Computed values

DFT (LDA) predicts that RbK2NaBr4 (space group P2/m) has a heat of formation of -1.9 eV atom⁻¹.

PET-MAD-S 1.6 (machine-learned potential) gives Al3Ga2As5 (space group I-4m2, No. 119) (remark: without LO-TO splitting) a top zone-centre optical mode of 393 cm^-1.

DFT (r2SCAN) gives CuAl (space group P2/m) a resistivity ρ at 300 K of 7 micro-ohm cm. Experimentally, CuAl (body-centered orthorhombic) has a resistivity of 11.4 μΩ cm.

GAM predicts that CsKS2 (space group Imm2) has a mh* (harmonic average over directions) of 2.486 m_e.

PET-OMAD-S (machine-learned potential) predicts that MgPtRhIn (space group F-43m) has a stiffness matrix element C11 of 134.4 GPa, a stiffness matrix element C12 of 152.0 GPa and a stiffness matrix element C44 of 88.30 GPa.

rVV10 gives SbP3O4F4 (space group P1, No. 1) (remark: without LO-TO splitting) a top zone-centre optical mode of 922 cm^-1.

r2SCAN+rVV10 gives NiIrLa (space group Imma, No. 74) a calculated band-gap energy of 0.0 eV.

DD-RSH-CAM gives BAl3P3As (space group Pm) a calculated lowest direct bandgap of 1.449 eV.

hybrid DFT (HSE06) gives TiW2Si2C5 (space group R3m, No. 160) a volume per atom of 12 Å³ per atom.

DFT (r2SCAN) predicts that Al3GaPAs3 (space group Amm2, No. 38) (-3% (001) biaxial strain) has a calculated band-gap energy of 1.4 eV.

BEEF-vdW predicts that Te2As2S (space group R-3m) has a lowest zone-centre optic mode frequency (negative when imaginary) of 36.13 cm^-1.

DFT (PBEsol) predicts that TiCa2O4 (space group Pbam, No. 55) has a mh* (harmonic average over directions) of 1.212 m_e, a Voigt–Reuss–Hill shear modulus of 77.40 GPa, an isotropic Young's modulus in the Voigt–Reuss–Hill (VRH) scheme of 196.2 GPa, a Poisson's ratio (Voigt–Reuss–Hill average) of 0.267 and a longitudinal sound speed in the polycrystalline material of 7.978 km/s.